* galena (lead sulphide) (Fm-3m, No. 225), W dopant on a Pb site: HSE06 (remark: a charge may not be stable; this method missed its lab check on levels) E_ZPL (electron capture, initial charge +3) 0.46 eV, dFC (electron capture, initial charge state +3) 0.26 eV, mean phonon energy of the q → q − 1 electron-capture transition with q = +3 30 meV, lower-bound estimate of the Huang–Rhys parameter S for electron trapping in charge state +3 8.7, configuration-coordinate crossing-point barrier for electron capture by the +3 charge state 0.04 eV
* (010)-oriented monoclinic HfO2 between two (001)-oriented TiN electrodes, O atom (bonded to 3 Hf at 2.02 to 2.26 Å; 2.4 Å from the defect's centre; 4.5 Å into the monoclinic HfO2(010) from the electrode's outer plane) at an O vacancy (4.4 Å into the monoclinic HfO2(010) from the electrode's outer plane) in a stack: r2SCAN ΔSCF (remark: atoms' shifts narrowly missed their lab check; one small model of the interface; the stack has a lower, rebuilt form; the shift's zero is unsure by a few tenths of an eV) ΔEB(O 1s) with respect to the mean EB 3 to 5.5 Å from the metal in monoclinic HfO2(010) without the defect -0.26 eV
* gallium(III) phosphide (GaP), Si-Si pair (Si_Ga–Si_Ga), charge +1, spin 1/2, about C2v symmetry, nucleus: Ga with 4 P at 2.34 to 2.37 Å, 3.86 Å from the atom with the most spin, mean of 2 alike: HSE06 (remark: the isotropic part lacks core polarization) gallium-69 contact hyperfine constant 237 MHz, ⁶⁹Ga anisotropic hyperfine parameter b (A∥ = a + 2b) 8.66 MHz
* free-standing β-Ga2O3 (100) slab (C2/m phase) with 6 cation layers, 5 H2O adsorbed per side per 35 Å², (2×1) surface unit cell, indices of the 12.2 × 3.0 × 5.8 Å bulk cell: r2SCAN+rVV10 (remark: not checked against measurements; some molecules are loosely bound and turn easily; sensitive to the arrangement of H) mean metal–ligand bond distance ⟨d⟩ in metal layer 1 numbered from the termination with the higher vacuum level 1.927 Å, mean metal–ligand bond distance ⟨d⟩ in metal layer 2 numbered from the termination with the higher vacuum level 1.931 Å, mean metal–ligand bond distance ⟨d⟩ in metal layer 3 numbered from the termination with the higher vacuum level 1.929 Å, mean metal–ligand bond distance ⟨d⟩ in metal layer 4 numbered from the termination with the higher vacuum level 1.929 Å, mean metal–ligand bond distance ⟨d⟩ in metal layer 5 numbered from the termination with the higher vacuum level 1.931 Å, mean metal–ligand bond distance ⟨d⟩ in metal layer 6 numbered from the termination with the higher vacuum level 1.927 Å